First-principles data

Task: estimate the SevenNet-l3i5 (machine-learned potential) result for LaSrPdAg in Amm2, no. 38.
Answer: shear modulus (Hill average) 13.56 GPa, Young's modulus (Hill average) 36.21 GPa, Poisson's ratio (Hill average) 0.335, longitudinal speed of sound in a polycrystal 2.936 km/s, transverse speed of sound in a polycrystal 1.461 km/s and elastic Debye temperature 159.2 K

Q: What does PET-MAD-S 1.6 (machine-learned potential) give for AgHg2LuSe2S2 in Cm, no. 8?
A: The shear modulus (Hill average) is 9.10 GPa, the Young's modulus (Hill average) is 25.20 GPa, the Poisson's ratio (Hill average) is 0.385, the longitudinal speed of sound in a polycrystal is 2.654 km/s, the transverse speed of sound in a polycrystal is 1.148 km/s and the elastic Debye temperature is 128.3 K.